[r2SCAN on r2SCAN+rVV10 geometries] hydroxylated α-Al2O3(0001) surface with 15.3 bridging OH groups per nm², intact adsorbed Mg(EtCp)2, adsorption density 0.73 nm⁻² (remark: partly dissociated, with a bond stretched by over 18%): E_vac(with adsorbate) − E_vac(without adsorbate) = 1.82 eV
[r2SCAN on r2SCAN+rVV10 geometries] bare AlN(10-10), intact adsorbed TaCl5, coverage 1.08 per nm² (remark: partly dissociated, with a bond stretched by over 18%; at best metastable, as a reacted form is lower): E_vac(with adsorbate) − E_vac(without adsorbate) = 1.00 eV
[r2SCAN on r2SCAN+rVV10 geometries] α-cristobalite SiO2(101) with 4.9 single silanols per nm², adsorbed product of the step O-Fe(C5H5)* + H2O → O-Fe(OH)* + CpH (earlier: FeCp2 binds at O-H and loses Cp as CpH), coverage 0.61 per nm² (remark: the product may have lower forms): E_vac(with adsorbate) − E_vac(without adsorbate) = -0.14 eV
[r2SCAN on r2SCAN+rVV10 geometries] hydroxylated wurtzite ZnO(0001), with 5.6 bridging OH per nm², reacted AlMe3 (split into C2H6Al (on O) and CH3 (on Zn)), coverage 0.92 per nm² (remark: the slab has an unscreened polarization field; other products may be lower): E_vac(with adsorbate) − E_vac(without adsorbate) = 1.60 eV
[r2SCAN on r2SCAN+rVV10 geometries] Si0.5Ge0.5(100) slab with one Si-bound OH and one Ge-bound H per dimer, alternating between the two sides of the row, adsorbed product of the step O-H* + InMe3 → O-InMe2* + CH4, adsorption density 0.82 nm⁻² (remark: one random arrangement of the alloy; the product may have lower forms): E_vac(with adsorbate) − E_vac(without adsorbate) = -0.24 eV
[r2SCAN on r2SCAN+rVV10 geometries] GaN(10-10) slab with each top Ga terminated by a single NH2 and each top N by a single H, reacted HF (split into F (with no bond to the surface) and H (on N)), adsorption density 1.01 nm⁻² (remark: other products may be lower): E_vac(with adsorbate) − E_vac(without adsorbate) = 0.34 eV
[r2SCAN on r2SCAN+rVV10 geometries] β-Si3N4(0001) surface with 6.0 NH2 and 6.0 NH groups per nm², adsorbed product of the step N-Si(SiCl3)Cl2* + N2H4 → N-Si(SiCl3)Cl(NHNH2)* + HCl (earlier: Si2Cl6 binds at N-H and loses Cl as HCl; SiCl3 = trichlorosilyl), adsorption density 0.67 nm⁻² (remark: the product may have lower forms): E_vac(with adsorbate) − E_vac(without adsorbate) = 0.51 eV
[r2SCAN on r2SCAN+rVV10 geometries] bare In0.5Ga0.5As(110), intact adsorbed MeOH, coverage 0.69 per nm² (remark: the alloy is an ordered stand-in): E_vac(with adsorbate) − E_vac(without adsorbate) = -0.41 eV
[r2SCAN on r2SCAN+rVV10 geometries] hydroxylated m-ZrO2(-111) slab with 4.5 bridge-bonded OH per nm² of surface, intact adsorbed H2O2, adsorption density 0.75 nm⁻² (remark: at best metastable, as a reacted form is lower; a bond of the surface opens): E_vac(with adsorbate) − E_vac(without adsorbate) = 0.34 eV